## Mo2S3Se [No. 11], +0.5% uniaxial strain along [010]
optB88-vdW results
remark: doubtful
average electron effective mass: 0.81 m₀

## Ga2Al2SbAs3 [Fmm2], +5.4% shear strain between [001] and [010]
WC results
average electron effective mass: 0.13 m₀

## K2TaNbO6 [No. 99]
DFT-PBE results
remark: doubtful
average electron effective mass: 0.43 m₀

## Ge2HfTiO6 [I4mm]
DFT-r2SCAN results
average electron effective mass: 0.43 m₀

## Ag4FCl3 [No. 123], +0.5% biaxial strain in the (110) plane
PBE+D3(BJ) results
average electron effective mass: 0.29 m₀

## PbSi4C7 [P-6]
PBE+D3(BJ) results
remark: doubtful: the gap is so narrow that the bands may be inverted
average electron effective mass: 0.05 m₀

## LuCuF2Cl2 [No. 99]
PBE+D3(BJ) results
average electron effective mass: 0.38 m₀

## Ga5AlP5As [No. 8]
DFT (LDA) results
remark: doubtful
average electron effective mass: 0.24 m₀